Computed values

compound & space group & method & bare plasma frequency ω_pl [eV] & RMS Fermi velocity [×10⁵ m/s] & ρ_0λ product [×10⁻¹⁶ Ω m²] & lowest free-carrier plasma energy [eV] & ħω_p (max) [eV] & ρλ product along the best axis [×10⁻¹⁶ Ω m²] \\
\hline
V3Ni4Si4 & Immm & r2SCAN & 1.57 & 1.74 & 36.1 & 1.07 & 1.95 & 23.1 \\
Ba2GdCu3O7 & Pmmm & r2SCAN & 2.18 & 3.53 & 38.1 & 0.50 & 3.28 & 17.9 \\
Nb5W4Mo & P4/mmm & r2SCAN & 7.69 & 8.44 & 7.41 & 7.04 & 8.00 & 6.84 \\
TiW & P2_1/m & r2SCAN & 4.11 & 2.81 & 9.15 & 3.58 & 4.76 & 6.90 \\